Formula & Symmetry & Case & Theory & Remark & Result \\
\hline
non-crystalline In-Ga oxide of metal composition In:Ga = 3:1 & - & 11 non-hydroxyl O atoms (those within 4 Å of the defect) at interstitial H (charge -1; as a hydroxyl; nearest metals In at 2.5 Å, In at 2.5 Å, In at 2.8 Å, In at 3.0 Å and In at 3.3 Å) & DFT (r2SCAN) & not checked against measurements; a learned potential made the glass; it may ionize in a larger cell; metals trap two of the electrons, and in HSE06 such forms are almost never as stable as charge +1; includes a lasting rearrangement of the glass; without the cell's charged background, about 0.2 eV higher per unit of positive charge & mean O 1s ΔBE (initial state, same atoms, defective minus defect-free) -0.14 eV \\
F_O in amorphous In-Ga-Zn-O (In:Ga:Zn = 2:1:3) & - & - & HSE06 (relaxed in HSE06) & a learned potential made the glass; not checked against measurements; a lower hop is often missed; one hop doesn't show how mobile it is & standard deviation over sites of the lowest single-hop barrier for F migration, charge +1 0.80 eV \\
ZnO & - & (Cu$_\text{Zn}$–Na$_\text{Zn}$) defect complex, charge -1, spin 1/2, about Cs symmetry, nucleus: Zn with 4 O at 1.95 to 1.98 Å, 3.25 Å from the atom with the most spin, mean of 2 alike & r2SCAN on HSE06 geometries & - & eQV_zz/h (⁶⁷Zn) 2.48 MHz; spin-up minus spin-down electron count in the atom's Voronoi cell -0.001 electrons \\
antiparallel bilayer of CdI$_2$-structured PbBr$_2$ translating from AbC AcB to AbC BaC stacking & - & stacking order: bottom → top, anions: uppercase & DFT (LDA) & not checked against measurements & a (fixed at the monolayer value) 4.282 Å; change in the electrostatic potential step (top vacuum minus bottom vacuum) 66.1 mV; reversible 2D polarisation P$_⊥$ (half the absolute change in perpendicular dipole moment per unit area) 0.293 pC/m; potential energy barrier for sliding one layer over the other 21.75 meV per unit cell; energy barrier per unit area for interlayer sliding 1.370 meV/Å^2; ideal interlayer shear strength 293 MPa \\
Te-doped InSb (F-43m, 9.0×10²⁰ cm⁻³, 6.25% of Sb sites substituted) & - & periodically repeated neutral impurities, r2SCAN+rVV10 lattice of the pure host & DFT (r2SCAN) & not checked against measurements & change in Fermi level penetration into the conduction band caused by the spin–orbit interaction (undoped host, rigid-band model, matched electron concentration) -0.127 eV \\
TiF4 adsorbed on Al-terminated γ-TiAl(110) precovered with 17.5 Al per nm² & - & 1.37 nm² cell & rev-vdW-DF2 & this method missed its lab check on clean surfaces & adsorption energy, with more negative values meaning stronger binding -1.60 eV; ΔE$_{ads}$ relative to the clean surface (positive = weaker adsorption) 0.90 eV \\
anatase TiO$_2$ & I4$_1$/amd & (Mg$_\text{Ti}$–N$_\text{O}$) defect complex, charge 0, C1 symmetry, local vibrational mode: the only one, mainly a stretch of O-N & DFT (r2SCAN) & - & normalized kinetic energy distribution (KED) weight in the mode for a neighboring O atom 1.37 Å away from the defect's N 0.50; fractional contribution of the defect's nitrogen atom to the kinetic energy of the mode 0.49; angle of the mode eigenvector to the crystallographic c axis at the defect's nitrogen atom 49 ° \\
process H$_2$O + Ge(GeH$_3$)$_2$(OGeH$_3$)$_2$ → GeH$_4$ + Ge(OH)(GeH$_3$)(OGeH$_3$)$_2$ in the aqueous phase & - & 1 mol dm⁻³ in pure water, undissociated forms, no explicit solvent & LC-ωPBE-D3(BJ)/SMD//B3LYP-D4 & checked against only a few measurements & free-energy change ΔG from reactants to products at 25 °C -21.9 kJ mol⁻¹ \\
gas-phase ion-pair formation e⁻ + Sc(allyl)3 → Sc(allyl)2⁺ + allyl⁻ + e⁻ & - & - & r2SCAN-D4//ωB97X-D3(BJ) & not checked against measurements & thermodynamic energy threshold E$_{thr}$ at 0 K 7.76 eV \\
As dangling-bond centre with one As, one Ga and one In neighbour near the interface of Al$_2$O$_3$ and As-terminated In$_{0.5}$Ga$_{0.5}$As(001) & - & 1.3 Å into the In0.5Ga0.5As from interface 1, the upper As-terminated (001) face of In0.5Ga0.5As against Al2O3, total charge 0, reaction: among the atoms of As-H + HCl, a step that breaks As-H and As-H and forms H-H & HISS + transition-state theory with a kT/h prefactor & one path at one site in one model; a more direct path may be much lower; a lower spin state wasn't relaxed; not checked against measurements & base-10 logarithm of the zero-point-corrected forward rate in s⁻¹ at 125 °C -12.3; base-10 logarithm of the zero-point-corrected forward rate in s⁻¹ at 400 °C -1.8; common logarithm of the zero-point-corrected back-reaction rate in s⁻¹ at 125 °C 0.5; common logarithm of the zero-point-corrected back-reaction rate in s⁻¹ at 400 °C 5.8 \\
bare NiAl(110) & - & ordered monolayer of the thiol C11H24S (R-SH → RS* + ½ H2, R = undecyl), 3.46 molecules per nm², 2 per cell & rev-vdW-DF2 & not checked against measurements & energy of reaction per attached molecule starting from the unfunctionalised substrate and the gas (negative if downhill) -2.07 eV; grafting energy per unit area from the vapour onto the ungrafted surface (negative = favourable) -7.2 eV/nm²; substrate workfunction (WF) before SAM deposition 4.89 eV \\
gaseous CoOCl2 & - & name: dichlorooxocobalt & binary-encounter-Bethe (BEB) theory on G0W0 levels//ωB97X-D3(BJ) & not checked against measurements & total electron ionization cross section at 100 eV 10.7 Å²; total electron ionization cross section at 200 eV 9.10 Å²; total electron ionization cross section at 500 eV 5.74 Å²; total electron ionization cross section at 1000 eV 3.60 Å² \\